{"formula": "Ca3Cu2Zn2P4", "sg": "P-3m1", "xc": "PET-OMat-S (machine-learned potential)", "frequency of the lowest Γ-point optical mode (negative values denote imaginary frequencies) [cm^-1]": 60.92}
{"formula": "Sc₄O₄I₃Br", "sg": "Cm", "xc": "SevenNet-0+D3(BJ) (machine-learned potential)", "frequency of the lowest Γ-point optical mode (negative values denote imaginary frequencies) [cm^-1]": 26.91}
{"formula": "MoWTaAg", "sg": "Pmmm", "xc": "HSEsol", "frequency of the lowest Γ-point optical mode (negative values denote imaginary frequencies) [cm^-1]": 65.00}
{"formula": "Sn₂NiBa", "sg": "R-3m", "case": "on the lattice of BaPdSn2", "xc": "DFT (r2SCAN)", "frequency of the lowest Γ-point optical mode (negative values denote imaginary frequencies) [cm^-1]": 77.38, "phonon-limited in-plane resistivity ρab at room temperature [μΩ·cm]": 22.84, "phonon-limited electrical resistivity ρc at room temperature [μΩ·cm]": 52.22, "e-ph coupling constant": 0.288, "electron mean free path at room temperature [nm]": 8.953}